crystal & symmetry & method & atomic volume [Å³/atom] \\
\hline
Zn3RhGa2 & Immm & r²SCAN & 15.9 \\
ordered Si$_{0.375}$Ge$_{0.625}$ & Amm2 & GGA-PBEsol & 21.6 \\